Q: What does r2SCAN meta-GGA give for crystalline Ta3MoN4 on a ZrO2 substrate, with 4.5 interfacial O atoms per nm² (remark: a learned potential made the glass)?
A: The work function of the parted electrode is 6.229 eV.

Q: What does r2SCAN meta-GGA give for Ga3Co on amorphous ZrO2 (remark: a learned potential made the glass)?
A: The work function of the parted electrode is 4.250 eV and the unrelaxed work of separation is 0.833 J/m².

Task: estimate the r2SCAN meta-GGA result for crystalline IrTi on an Al2O3 substrate, with 2 interfacial O atoms per nm² (remark: a learned potential made the glass).
Answer: work function of the parted electrode 3.935 eV and unrelaxed work of separation 3.768 J/m²

Task: estimate the r2SCAN meta-GGA result for crystalline HfW on a HfO2 substrate (remark: a learned potential made the glass).
Answer: work function of the parted electrode 4.208 eV and unrelaxed work of separation 3.822 J/m²

Q: What does r2SCAN meta-GGA give for largely disordered PbSc on amorphous Al2O3 with 4.5 O/nm² between them (remark: a learned potential made the glass)?
A: The work function of the parted electrode is 3.830 eV.

Task: estimate the r2SCAN meta-GGA result for crystalline NiW on an Al2O3 substrate, with 4.5 interfacial O atoms per nm² (remark: a learned potential made the glass).
Answer: work function of the parted electrode 5.166 eV and unrelaxed work of separation 2.184 J/m²

Task: estimate the r2SCAN meta-GGA result for crystalline AgTc on amorphous HfO2 (remark: a learned potential made the glass).
Answer: work function of the parted electrode 4.320 eV and unrelaxed work of separation 1.543 J/m²

Q: What does r2SCAN meta-GGA give for crystalline TiW on a ZrO2 substrate, with 7 interfacial O atoms per nm² (remark: a learned potential made the glass)?
A: The work function of the parted electrode is 5.260 eV and the unrelaxed work of separation is 3.670 J/m².

Task: estimate the r2SCAN meta-GGA result for crystalline AlRu on amorphous ZrO2 with 7 O/nm² between them (remark: a learned potential made the glass).
Answer: work function of the parted electrode 5.037 eV and unrelaxed work of separation 3.296 J/m²

Task: estimate the r2SCAN meta-GGA result for BaCo on a ZrO2 substrate (remark: a learned potential made the glass).
Answer: work function of the parted electrode 2.320 eV and unrelaxed work of separation 2.504 J/m²

Task: estimate the r2SCAN meta-GGA result for Mn3Si on amorphous HfO2 (remark: a learned potential made the glass).
Answer: work function of the parted electrode 4.280 eV and unrelaxed work of separation 1.929 J/m²

Task: estimate the r2SCAN meta-GGA result for AlMo on a HfO2 substrate (remark: a learned potential made the glass).
Answer: work function of the parted electrode 4.134 eV and unrelaxed work of separation 2.128 J/m²

Task: estimate the r2SCAN meta-GGA result for crystalline Ti3TaC4 on a HfO2 substrate, with 7 interfacial O atoms per nm² (remark: a learned potential made the glass).
Answer: work function of the parted electrode 5.267 eV

Q: What does r2SCAN meta-GGA give for Ta3Ir on a HfO2 substrate (remark: a learned potential made the glass)?
A: The work function of the parted electrode is 3.969 eV and the unrelaxed work of separation is 3.408 J/m².

Q: What does r2SCAN meta-GGA give for largely disordered Zr3Ir on a HfO2 substrate, with 7 interfacial O atoms per nm² (remark: a learned potential made the glass)?
A: The work function of the parted electrode is 3.860 eV.

Task: estimate the r2SCAN meta-GGA result for crystalline HfZrC2 on amorphous HfSiO4 with 7 O/nm² between them (remark: a learned potential made the glass).
Answer: work function of the parted electrode 4.462 eV

Q: What does r2SCAN meta-GGA give for crystalline Ti3ScN4 on a ZrO2 substrate, with 7 interfacial O atoms per nm² (remark: a learned potential made the glass)?
A: The work function of the parted electrode is 5.373 eV.

Task: estimate the r2SCAN meta-GGA result for crystalline Pd3Ti on an Al2O3 substrate (remark: a learned potential made the glass).
Answer: work function of the parted electrode 4.323 eV and unrelaxed work of separation 2.325 J/m²

Q: What does r2SCAN meta-GGA give for largely disordered Ru3Lu on amorphous HfO2 with 2 O/nm² between them (remark: a learned potential made the glass)?
A: The work function of the parted electrode is 3.808 eV and the unrelaxed work of separation is 4.124 J/m².

Task: estimate the r2SCAN meta-GGA result for largely disordered HfRu on a HfSiO4 substrate, with 4.5 interfacial O atoms per nm² (remark: a learned potential made the glass).
Answer: work function of the parted electrode 3.920 eV

Q: What does r2SCAN meta-GGA give for crystalline Pt3Ta on a ZrO2 substrate (remark: a learned potential made the glass)?
A: The work function of the parted electrode is 4.814 eV and the unrelaxed work of separation is 3.206 J/m².

Q: What does r2SCAN meta-GGA give for Pt3Os on a HfO2 substrate (remark: a learned potential made the glass)?
A: The work function of the parted electrode is 5.266 eV and the unrelaxed work of separation is 1.352 J/m².

Q: What does r2SCAN meta-GGA give for crystalline Nb3VN4 on a ZrO2 substrate, with 2 interfacial O atoms per nm² (remark: a learned potential made the glass)?
A: The work function of the parted electrode is 4.514 eV and the unrelaxed work of separation is 3.094 J/m².

Task: estimate the r2SCAN meta-GGA result for largely disordered BaTi on a HfO2 substrate (remark: a learned potential made the glass).
Answer: work function of the parted electrode 2.506 eV and unrelaxed work of separation 3.021 J/m²